Calculated properties

Crystal, Space group, Case, Theory, Remark, Result
Cd₂Mg₂ZnSe₅, "R3m, #160", -, r2SCAN, -, average volume per atom 27 Å³/atom
SrPb₅Te₆, "C2/m, #12", -, PBEsol, -, B_0 43 GPa
Ti₃Sn, "Pm3̄m, #221", "biaxial ε_∥ = +0.8%, (001) plane", PBEsol, -, average volume per atom 17 Å³/atom
MnCu₂Al₃, "Cmmm, #65", -, HISS, doubtful: it relaxed to a cell whose proportions differ from the given one's by over 8%, calculated band gap 0.0 eV
vacancy-ordered double perovskite Cs₂SnCl₆, -, -, PBEsol, -, formation enthalpy -1.6 eV per atom
In₃Ga₂AlP₆, "P4̄m2, #115", -, GFN1-xTB (tight binding), -, B_0 72 GPa
Y₂ZnAl₆, "C2/m, #12", -, PBEsol, doubtful: it relaxed to a cell whose proportions differ from the given one's by over 8%, lowest ω_opt(Γ) (< 0 if imaginary) 89.43 cm^-1; basal-plane ρ_e-ph at 300 K 18.14 μΩ cm; phonon-limited resistivity along the c axis at 300 K 23.63 μΩ cm; λ_ep 0.234; electron MFP at 300 K 13.13 nm
Co4Pt, Immm, -, r2SCAN+rVV10, -, average DOS within approximately ±0.2 eV of the Fermi level 0.780 states/eV per atom; DOS spin polarization near E_F -66.87 %; largest local magnetic moment (spin contribution) 2.057 Bohr magnetons